## Sr2NiMoO6 (strontium nickel molybdate) (I4/m), (100)-oriented surface, 11.1 Å thick layer
PBE results
remark: not the ground state
largest local spin magnetic moment μ_spin: 1.469 Bohr magnetons